| Crystal | Symmetry | Case | Theory | Cell volume per atom [Å³ per atom] |
|---|---|---|---|---|
| CdSiN2 | I-42d | at 5 GPa | PET-OMat-S (machine-learned potential) | 11.8 |
| Y3InZn2 | P4/mmm | - | PET-MAD-S 1.6 (machine-learned potential) | 24.0 |
| HfZr2 | I4/mmm | - | r2SCAN+SOC | 23.0 |
| ordered MgSe0.5Te0.5 | P3m1 | at 4.5 GPa | GGA-PBEsol | 27.0 |